Calculated properties

Formula, Space group, System, Theory, Remark, Result
Cl at the Σ5(001) twist GB in fcc Ir, -, "on Ir sites, solute coverage 1.35 atoms/nm²", r²SCAN, -, "min. Cl-Ir interatomic distance, d_min 2.23 Å; Bader-analysis charge state of the chlorine solute (negative = electrons gained) -0.35 e; additional expansion perpendicular to the boundary plane vs. the clean boundary 0.03 Å"
amorphous oxide with a metal composition of In:Ga:Zn = 4:1:1, -, "O atom (bonded to 4 In; 2.99 Å from the defect) at interstitial H (charge +1; as a hydroxyl; nearest metals Ga at 2.6 Å, In at 2.6 Å, In at 2.8 Å, In at 3.0 Å and In at 3.3 Å)", HSE06 on r²SCAN geometries, such values missed their lab check; a learned potential made the glass; the structure isn't a minimum in HSE06; includes a lasting rearrangement of the glass, ¹⁷O quadrupole coupling C_Q (eQV_zz/h) 2.92 MHz
"amorphous Si₂N₂O with 1.7 × 10¹⁴ NH₂/cm², 3.4 × 10¹⁴ OH/cm² and 3.4 × 10¹⁴ NH/cm²", -, "etch step (*N)(*O)2Si(NH2) + HF(g) + NH3(g) → (*N)(*O)2SiF + NH3(g) + NH3(g) (HF replacing NH2, with NH3 as the proton's relay), central Si with r(Si–O) = 1.63, 1.64 Å and r(Si–N) = 1.71, 1.72 Å before reaction, scissile bond 1.71 Å, A_cell = 1.18 nm²", rev-vdW-DF2//r²SCAN+rVV10, "r2SCAN+rVV10 missed its lab check on barriers; a higher saddle may lie on the way; its edge-sharing tetrahedra may be unusually reactive; one patch of a glass that a learned potential made; one site of one small amorphous model; the saddle covers only a later part of the step; the saddle may be that of another motion; the surface is metastable, as it has a lower form", "energy of the transition state with respect to the infinitely separated reactants -1.25 eV; maximum energy increase from any state to any later state along the reaction path, counting desorption 1.27 eV"
gaseous N2F2, -, name: difluorodiazene, binary-encounter-Bethe (BEB) theory on G0W0 levels//ωB97X-D3(BJ), not checked against measurements, 200 eV total electron ionisation (EI) cross-section 4.93 Å²; 500 eV total electron ionisation (EI) cross-section 3.25 Å²; 1000 eV total electron ionisation (EI) cross-section 2.07 Å²
polar orthorhombic (Pca21) ZrO2 with Ho on 12.5% of the cation sites and compensating vacancies on 3.12% of the O sites, -, "stress-free, one quasi-random Zr28Ho4O62 cell, single domain, axis 1 the long one and 3 along the polarization as counted from fluorite", LDA, not checked against measurements; a more distorted form of the stress-free polar phase is lower, e33 -1.12 C m⁻²; e31 0.85 C m⁻²; e32 -1.17 C m⁻²; e15 0.15 C m⁻²; e24 0.90 C m⁻²
amorphous oxide of Ga and Zn in the atomic ratio 5:1, -, "O atom (of a hydroxyl; neighbours Ga at 1.90 Å (which has 4 O), Ga at 2.04 Å (5 O); H at 0.982 Å; 0.98 Å from the defect) at interstitial H (charge +1; as a hydroxyl; nearest metals Ga at 2.3 Å, Ga at 2.4 Å, Ga at 2.6 Å, Zn at 2.6 Å and Ga at 3.1 Å), convolved with a 1 eV broadening function, energies calibrated on the observed peak of ZnO", LAK with a full core hole on r²SCAN geometries, such values missed their lab check; a learned potential made the glass, photon energy at which the O K-edge absorption cross section first reaches 0.25 Mb 534.23 eV; spectral centroid E_c of the oxygen K-edge absorption in the range 528 to 548 eV 539.64 eV; E_peak of the O K-edge absorption (single peak) 536.7 eV
Ti₂AlN, P6₃/mmc, "vacancy-assisted indium migration, substitutional on the Al site, paired with V_Al", optB86b-vdW on r²SCAN geometries, the same calculation in r2SCAN missed its lab check, diffusion activation energy at constant vacancy concentration 0.57 eV
amorphous In-Ga-Zn oxide (In:Ga:Zn = 1:4:1), -, "Ga atom (bonded to 5 O; 2.45 Å from the defect) at interstitial H (charge -1; as a hydroxyl; nearest metals Ga at 2.4 Å, Ga at 2.5 Å, In at 2.5 Å, Ga at 3.3 Å and Ga at 3.5 Å)", r²SCAN, "such values missed their lab check; a learned potential made the glass; the structure isn't a minimum in HSE06; metals trap two of the electrons, and in HSE06 such forms are almost never as stable as charge +1; includes a lasting rearrangement of the glass", NQCC C_Q for Ga-71 16.4 MHz; η_Q 0.68
Ta2C, P-3m1, "B trapped at a vacancy of Ta, B next to 1 C and 4 Ta, including the vacancy's formation, B taken from α-rhombohedral B, removed Ta referred to the pure element", PBEsol on rescaled r²SCAN geometries, not checked against measurements, solution energy without ZPE correction 4.37 eV
titanium disilicide (TiSi₂), Cmcm, "phosphorus diffusing interstitially, equilibrium site P in place of an ejected Si, saddle of highest energy on the (010) in-plane path, P with 4 nearest Si and 1 nearest Ti, host Si moved off lattice sites", r²SCAN, -, Bader charge on P -1.64 e; V_Bader(P) 17.7 Å³
α-Al2O3, R-3c, "Ga on Al's site next to a vacancy of O, charge -1, spin 1/2, about C1 symmetry, nucleus: Al with 5 O at 1.87 to 2.02 Å, 2.59 Å from the atom with the most spin", HSE, the isotropic part lacks core polarization, smallest-magnitude principal value of the ²⁷Al hyperfine tensor 586 MHz; intermediate-magnitude principal component of A(²⁷Al) 587 MHz; principal ²⁷Al hyperfine coupling of largest magnitude 657 MHz
bare Mo(110) surface, -, "band of the antisymmetric C-H stretch of CH3 bonded to three Mo (one mode per cell) at the reacting site after the step AlMe2(OiPr) → AlMe(OiPr)* + Me*, A_cell = 1.1 nm²", GGA-PBEsol, such values missed their lab check in r2SCAN+rVV10; the product may have lower forms, harm. freq. 2646 cm^-1
antiparallel bilayer of GaSe-type AlSe on GaSe in AbbA AccA stacking, -, "bottom-up stacking notation, uppercase anions, strained into a commensurate 1×1 cell", r²SCAN+rVV10, not checked against measurements, energy relative to AbbA BaaB stacking 62.78 meV per unit cell; spacing of the atomic planes bounding the van der Waals gap 3.966 Å; electrostatic potential offset between vacuum plateaus (top minus bottom) 11.3 mV
the reaction ScCp2Cl(g) + 5/2 Si2Cl6(g) → ScSi(s) + 4 SiCl4(g) + 5 C2H2(g), -, -, ωB97M-V with measured sublimation enthalpies and rev-vdW-DF2's formation energy of the solid, this method missed its lab check, Δ_rH(298 K) 10.86 eV
amorphous oxide of In and Ga in the atomic ratio 1:2, -, "O atom (bonded to 1 In and 3 Ga; 2.51 Å from the defect) at an O vacancy with one H 2.7 Å away (charge -1; as H on metal; the missing O was bonded to 1 In and 2 Ga; the metals nearest to the vacant site are Ga at 0.8 Å, In at 2.3 Å, Ga at 2.8 Å, Ga at 3.2 Å and Ga at 3.5 Å)", r²SCAN, "such values missed their lab check; a learned potential made the glass; metals trap two of the electrons, and in HSE06 such forms are almost never as stable as charge +1", ¹⁷O quadrupole coupling C_Q (eQV_zz/h) 2.62 MHz; η_Q 0.79
"attack of aqueous OH⁻, accompanied by N(CH₃)₄⁺, that breaks the Ge–Ge bond of the Ge cluster model GeH(GeH₃)₂-GeH₃", -, "direct mechanism with no adduct intermediate, 3 additional explicit waters, preformed etchant complex at 1 mol/L", r²SCAN-D4/SMD//B3LYP-D4, "this method missed its lab check; no saddle was found, so a constrained structure stands in for it", "Gibbs free energy change from the isolated reactants to the first transition state, where the germanium–oxygen bond forms and the germanium–germanium bond breaks, at 25 °C 96.0 kJ/mol"